First-principles data

| Formula | Space group | Case | Theory | Remark | Result |
|---|---|---|---|---|---|
| rock-salt indium nitride | No. 225 | - | r2SCAN | - | Voigt–Reuss–Hill shear modulus 108.9 GPa; polycrystalline Young's modulus (Hill) 273.2 GPa; elastic stiffness coefficient c11 291.4 GPa; elastic stiffness coefficient c12 132.5 GPa; elastic stiffness coefficient c44 134.4 GPa; ν_VRH 0.255 |
| trigonal TiWCN | No. 156 | tantalum-for-tungsten substitution, 25% Ta | PBEsol | - | density of states within about 0.4 eV of the Fermi energy 0.455 states/eV per atom; spin polarization near EF 11.65 %; M_tot per cell 2.378 Bohr magnetons; largest single-site spin moment (m_max) 0.374 Bohr magnetons |
| trigonal Pb3C2Ge | No. 156 | neutral germanium vacancy defect, 24-atom cell, from the pure elements | PBE+D3(BJ) | doubtful: it includes the strain energy of another functional's geometry | E_form -1.20 eV |
| monoclinic Sn2GeN4 | No. 11 | - | PET-MAD-S 1.6+D3(BJ) (machine-learned potential) | - | ΔEf 0.06 eV/atom |
| tetragonal Rb2CaH4 | No. 139 | (001)-oriented surface, 21.9 Å film | PET-MAD-S 1.6 (machine-learned potential) | - | surface formation energy 0.18 J/m^2 |
| antimony | - | thin film exposing the (11-20) face, about 9 Å thick, with Bi for the outermost Sb | PBE | - | vacuum work function 3.85 eV |
| hexagonal Ba3GaN3 | No. 176 | (0001)-oriented surface, 11.4 Å film | LAK | - | ionization potential 2.94 eV |
| Ag4Br3Cl | Pm-3m | - | B3LYP | doubtful: it includes the strain energy of another functional's geometry | enthalpy of mixing ΔH_mix from the Fm-3m end members AgCl and AgBr 3.323 meV per atom |
| tetragonal YScN2 | No. 123 | (110)-oriented surface, 4.7 Å film | HSE06 | - | ionization potential 3.34 eV |
| monoclinic GST | No. 8 | (010)-oriented surface, 12.0 Å film | PBE | - | ionization potential 4.55 eV |
| tetragonal IrCu6Al | No. 123 | ruthenium-for-iridium substitution, 1 in 4 | PBE | - | substitutional energy 0.58 eV |
| InGaAl2O6 | R3 | - | PBEsol | - | density 5.654 g/cm3; mean nearest-neighbour (NN) spacing 1.922 angstrom; a-axis length 5.035 angstrom; c-axis length 13.43 angstrom; mean bond length at the Ga site for 6-fold coordination 2.009 angstrom; mean bond length at the In site for 6-fold coordination 2.172 angstrom |
| tetragonal Na5AgO2Te | No. 123 | neutral tellurium vacancy defect, 36-atom cell | PBE | - | average outward movement of the atoms coordinating the defect site 0.035 angstrom; max. displacement of host atoms 0.074 angstrom |
| orthorhombic CoPtAl2 | No. 26 | (010)-oriented surface, 10.3 Å film | PBE | doubtful: it includes the strain energy of another functional's geometry | surface formation energy 1.93 J/m^2 |
| rhombohedral gallium(III) selenide | No. 167 | (10-11)-oriented surface, 8.0 Å film | WC | - | surface formation energy -0.01 J/m^2 |
| tetragonal Zr4CoAu | No. 97 | - | MACE-MPA-0 (machine-learned potential) | - | softest optical mode frequency at q = 0 (negative if unstable) 56.08 cm-1 |